Simulation summary

According to DFT (r2SCAN), ScZr₃N₅ [Cmcm, no. 63] (no spin) has a computed least direct gap of 0.55 eV.
At the r2SCAN+rVV10 level, CoAl₂Se₄ [P2₁/c, no. 14] shows a volume of 22.6 Å³ per atom.